First-principles data

| Formula | Space group | Functional | K0 [GPa] | expt. |
|---|---|---|---|---|
| ordered PbS0.2Se0.8 | C2/m | PET-MAD-S 1.6 (machine-learned potential) | 49 | - |
| intermetallic TaCu2Al | P4/mmm | DFT-HSE06 | 154 | - |
| manganese ditelluride (MnTe2) | P-3m1 | DFT (LDA) | 45 | MnTe2 (pyrite, Pa-3): bulk modulus 32.4 GPa |
| Ga4Al2As5Sb | P3m1 | PET-MAD-S 1.6 (machine-learned potential) | 62 | - |
| CaMoN2 | P63/mmc | PET-MAD-S 1.6 (machine-learned potential) | 220 | - |
| Na2CdTe2 (sodium cadmium telluride) | P3m1 | DFT-PBEsol | 23 | - |
| Ca2HfZrSb4 (calcium hafnium zirconium antimonide) | P2/m | DFT-PBEsol | 61 | - |
| Cd2Sn2S3Se | Cm | DFT-r2SCAN | 51 | - |
| NaZnP (sodium zinc phosphide) | P63/mmc | PET-OMat-S (machine-learned potential) | 40 | - |
| intermetallic Sc3MgAg2 | P4/mmm | DFT-PBEsol | 69 | - |
| LiTeF6 | Fm-3m | SevenNet-0 (machine-learned potential) | 34 | - |
| ordered K0.75Rb0.25I | Cmmm | PET-MAD-S 1.6+D3(BJ) (machine-learned potential) | 12 | - |
| Rb4Se3S | P3m1 | DFT-PBEsol | 14 | - |
| Li2ZrP2 | P-3m1 | DFT-PBEsol | 70 | - |
| intermetallic Nb3Cu | Cmmm | DFT-PBEsol | 176 | - |
| GaAlBSb3 | Imm2 | DFT (LDA) | 68 | - |
| MgScNS | P4/mmm | PET-OMat-S+D3(BJ) (machine-learned potential) | 128 | - |
| ordered InAs0.8Sb0.2 | Imm2 | PET-OMAD-S (machine-learned potential) | 50 | - |
| intermetallic TaNb2Co2Mo | Cmmm | SG4 | 228 | - |
| Ga4AlAs5 | Imm2 | PET-OMat-S (machine-learned potential) | 61 | - |
| ordered HgS0.8Se0.2 | Imm2 | PET-OMat-S (machine-learned potential) | 47 | - |
| HgZn4SSe4 | R3m | MACE-MPA-0 (machine-learned potential) | 54 | - |
| intermetallic Zn3Al | C2/m | DFT-HSE06 | 69 | - |
| SrGeSSe | P4/mmm | PET-OMat-S (machine-learned potential) | 51 | - |
| intermetallic MgLa2Ag | Fm-3m | DFT-PBEsol | 44 | - |
| ordered In0.6Ga0.4P | Imm2 | DFT-PBEsol | 73 | - |
| ordered Mg0.5Zn0.5Se | Cm | DFT-PBEsol | 55 | - |
| TlGa3Al2As6 (thallium gallium aluminum arsenide) | P3m1 | SevenNet-0 (machine-learned potential) | 56 | - |
| Li5VO5 (lithium vanadium oxide) | C2/m | PET-OMAD-S+D3(BJ) (machine-learned potential) | 114 | - |
| Ba3As2P | P-62m | DFT-PBEsol | 39 | - |
| intermetallic BaMgAu2Sn | I-4m2 | DFT-HSE06 | 58 | - |
| Sn6Se5Te | C2/m | DFT-PBEsol | 54 | - |